1. Ta3N5 (Cmcm), W on Ta's site, on the 8f site with 6 N neighbours at a mean 2.09 Å: hybrid DFT (HSE06) (remark: spin-orbit coupling matters here, and is left out; less sure for a partly filled d or f shell) (+/0) charge transition level above the VBM 2.19 eV, (+/0) charge transition level below the CBM 0.08 eV
2. clean TiN(100), reaction [C2H5O]* + Ru(EtCp)2 → EtCp* + [C2H5O]Ru(EtCp) (Ru(EtCp)2 = bis(ethylcyclopentadienyl)ruthenium) at a full inhibitor layer of ethanol (bound by EtOH → C2H5O* + ½ H2; 6.7 per nm²), lateral cell area: 1.78 nm²: r2SCAN+rVV10 (remark: not checked against measurements; from a constrained structure, not a true saddle) transition-state energy relative to the separated reactants 7.99 eV, energy barrier with respect to the adsorbed state 8.62 eV
3. clean (110) surface of molybdenum, reaction MoCl5 → MoCl4* + Cl* at a full inhibitor layer of diethyl disulfide (bound by Et2S2 → 2 C2H5S*; 2.6 per nm²), less one molecule per cell,, A = 1.54 nm², P = 10 Pa: transition-state theory on r2SCAN+rVV10 (remark: not checked against measurements; an unconfirmed saddle; the inhibitors move aside, over an unknown barrier; with estimated vibrations) Arrhenius activation energy of the reaction from the adsorbed state at 400 °C 0.14 eV, base-10 logarithm of the Arrhenius A factor for reaction from the adsorbed precursor state in s⁻¹ at 400 °C 13.2, lg(k/s⁻¹) for the reaction starting from the adsorbed state, 400 °C 12.1, log10 of the back-reaction rate constant in s⁻¹ at 400 °C 11.1, log10(forward TOF / s⁻¹) at 400 °C, without the back reaction 4.1
4. the gas-phase dissociation YH2(NH2) → YH(NH2) + H: CCSD(T)//ωB97X-D3(BJ) (remark: not checked against measurements) bond dissociation energy D_0 3.08 eV
5. LiTaO3 (R3c), LiNbO3-type crystal, [-1100] shear loading on (0001), cell otherwise free to relax: DFT (r2SCAN) relative volume change at 1.4% shear strain 0.0 %, relative volume change at 3.5% shear strain 0.1 %, relative volume change at 7% shear strain 0.4 %, relative volume change at 10.5% shear strain 1.0 %, relative volume change at 14% shear strain 1.9 %
6. cassiterite (SnO2), point defect H_i, [defect] = 1×10²⁰ cm⁻³, q = +1, ignoring scattering from mobile carriers: HSE06 (partly with r2SCAN force constants) + T-matrix and Boltzmann transport (remark: the same calculation in r2SCAN missed its lab check on dopants that give free carriers; the defect's scattering is probably a little low) average inverse phonon lifetime due to defects at 1.5 THz 0.25 ns⁻¹, average inverse phonon lifetime due to defects at 2 THz 1.0 ns⁻¹, average inverse phonon lifetime due to defects at 3 THz 11 ns⁻¹, average inverse phonon lifetime due to defects at 4 THz 21 ns⁻¹, average inverse phonon lifetime due to defects at 6 THz 29 ns⁻¹, average inverse phonon lifetime due to defects at 8 THz 42 ns⁻¹
7. the reaction MoH2* + H* → MoH* + H2* on Si-terminated Mo3Si(110): rev-vdW-DF2 length of the breaking Mo-H bond in the transition state 2.25 angstrom, forming H–H bond length in the transition state 1.15 angstrom, magnitude of the imaginary vibrational wavenumber at the saddle point, slab kept rigid 791 cm⁻¹, net QTAIM charge on the adsorbate in the transition state -0.39 e, zero-point energy contribution to the forward activation barrier -0.07 eV
8. ZnInGaO4 (R3m), point defect Cd_In: r2SCAN with HSE06 band edges (remark: a further charge may be stable; this method missed its lab check) highest stable charge state 0.00 e, q_min (lowest stable charge state) -1 e
9. reaction SiO* → O* + Si* on Si-terminated MnP-type RhSi(011) (axes b < a < c): RPBE//rev-vdW-DF2 (remark: not checked against measurements) ΔE_rxn (species adsorbed separately) 1.13 eV
10. an extra Sn atom in amorphous Si3N4, charge +2, Fermi level at mid-gap, mean over cells' lowest sites: r2SCAN+rVV10 on r2SCAN geometries (remark: not checked against measurements; a learned potential made the glass; the guest binds to a flaw of the glass in some cells) heat of solution relative to bulk Sn 2.32 eV, solution energy referenced to the isolated Sn atom -1.07 eV
11. diamond (C), point defect Sc_C, charge state -1: DFT (r2SCAN) on-site IFC of Sc (isotropic) 32.3 eV/Å²
12. clean (0001) surface of ruthenium, reaction [C2H5O]* + Hf(OtBu)4 → OtBu* + [C2H5O]Hf(OtBu)3 (Hf(OtBu)4 = tetrakis(tert-butoxo)hafnium) at a full inhibitor layer of ethanol (bound by EtOH → C2H5O* + ½ H2; 5.7 per nm²), less one molecule per cell,, lateral cell area: 1.57 nm²: rev-vdW-DF2//r2SCAN+rVV10 (remark: not checked against measurements; an unconfirmed saddle) transition-state energy relative to the separated reactants 1.52 eV, energy barrier with respect to the adsorbed state 2.27 eV
13. Nb(CH3)3Cl2* dissociation to Nb(CH3)2Cl2* + CH3* on NbSi2(10-12)-Si: harmonic transition-state theory on rev-vdW-DF2 (remark: this method missed its lab check on barriers) log10 k_fwd (s⁻¹) at 200 °C 11.4, log10 k_fwd (s⁻¹) at 300 °C 11.7, log10 k_fwd (s⁻¹) at 400 °C 11.9, log10 of the reactive sticking probability at 300 °C 0.0
14. reaction Mo(C6H6)2(g) + 2 SiH3CH3(g) → MoSi2(s) + 2 C6H6(g) + C2H2(g) + 5 H2(g): CCSD(T) with measured sublimation enthalpies and rev-vdW-DF2's formation energy of the solid ΔH_r at 298 K -0.06 eV
15. Er-doped monoclinic ZrO2 (P21/c) with Er on 12.5% of cation sites and charge-compensating vacancies on 3.12% of O sites, zero external stress, random alloy modelled by one Zr28Er4O62 SQS: HSE06 on r2SCAN+rVV10 geometries (remark: not checked against measurements; 4f levels left out) calculated energy gap (counting any defect levels) 5.04 eV
16. CuAl2 (I4/mcm), freestanding 1.72-nm-diameter nanowire oriented along the [001] direction, wire stoichiometry Al52Cu26, 78 atoms in the 1D unit cell: DFT (r2SCAN) (remark: this method missed its lab check on elements' work functions) electron work function 4.45 eV
17. amorphous-phase Si4O5N2, one N2 molecule, guest in the ring of 6 Si, 1 N and 5 O forming one cell's bottleneck, centered 1.98 Å from the nearest atom of the guest-free glass, with a closest N–O contact of 2.49 Å: r2SCAN+rVV10 (remark: a learned potential made the glass) jump length across the barrier 7.4 angstrom, largest net host-atom displacement for the hop across the barrier 0.2 angstrom, saddle-point energy of that single hop relative to its higher-energy endpoint (lower-precision settings) 1.72 eV, single-hop migration barrier from the deeper site (coarser settings) 1.99 eV
18. SiH3CH3* on Si-terminated TiSi(210) (cell axes b < c < a): optB88-vdW//rev-vdW-DF2 (remark: the same calculation in rev-vdW-DF2 missed its lab check on binding energies) free energy of adsorption with harmonic vibrational contributions at 200 °C and 10 Pa 0.14 eV, free energy of adsorption with harmonic vibrational contributions at 300 °C and 10 Pa 0.39 eV, free energy of adsorption with harmonic vibrational contributions at 400 °C and 10 Pa 0.64 eV
19. bare (001) face of TiSi2 in the C54 structure (Strukturbericht notation), MoO2Cl2 adsorbed on a full inhibitor layer of aniline (bound by aniline → C6H6N* + H*; 4.5 per nm²), less one molecule per cell,, lateral cell area: 1.57 nm²: rev-vdW-DF2//r2SCAN+rVV10 (remark: not checked against measurements; the slab has a lower form) molecular adsorption energy (negative if bound) -1.05 eV
20. amorphous HfO2 with 6.7 OH per 100 Å² of surface, reaction OH* + HexSH → C6H13S* + H2O (HexSH = hexanethiol), A = 1.19 nm², P = 10 Pa: transition-state theory on optB88-vdW//r2SCAN+rVV10 (remark: r2SCAN+rVV10 missed its lab check on sticking probabilities; a higher saddle may lie on the way; an approximate top, which may be no true saddle; one patch of a glass that a learned potential made) lg(r_net / s⁻¹) per site, competing pathways excluded, T = 150 °C 4.3, lg(r_net / s⁻¹) per site, competing pathways excluded, T = 250 °C 4.3, lg(r_net / s⁻¹) per site, competing pathways excluded, T = 350 °C 4.2, lg(r_net / s⁻¹) per site, competing pathways excluded, T = 450 °C 3.9
21. neutral complex [MoO2(C4H4O5)(H2O)2] in water, distorted octahedral, singlet, ligand bound by 1 alcohol O and 1 carboxyl O, protonated at carboxyl O; ligand, in any protonation state: L-malate: B3LYP-D4/C-PCM with no outer waters maximum harmonic vibrational wavenumber 3792 cm⁻¹
22. amorphous In-Ga-Zn oxide (In:Ga:Zn = 4:1:1), In atom (bonded to 5 O at 2.05 to 2.16 Å), defect-free, quenched sample 3: LAK on r2SCAN geometries (remark: such values missed their lab check, which had only other elements; a learned potential made the glass) C_Q (e²qQ/h) of ¹¹⁵In 180 MHz
23. polar orthorhombic (Pca21) Hf0.5Zr0.5O2 with Ge on 6.25% of the cation sites, (001) film at -1% biaxial strain, one quasi-random Hf15Zr15Ge2O64 cell, single domain, axis 1 the long one and 3 along the polarization as counted from fluorite: r2SCAN+rVV10 (remark: not checked against measurements) C11 370 GPa, C22 397 GPa, C33 407 GPa, C23 141 GPa, C13 111 GPa, C12 152 GPa
24. inward diffusion of H at the ferromagnetic Ni(111) surface, 2.1 H atoms per nm², from the lowest-energy site up to 2.15 Å below the surface to the lowest-energy site 2.15–4.3 Å below it, without tunneling: RPBE + harmonic transition-state theory on rescaled rev-vdW-DF2 geometries and vibrations log₁₀ rate constant (s⁻¹) at 200 °C 7.3, log₁₀ rate constant (s⁻¹) at 300 °C 8.3, log₁₀ rate constant (s⁻¹) at 400 °C 9.0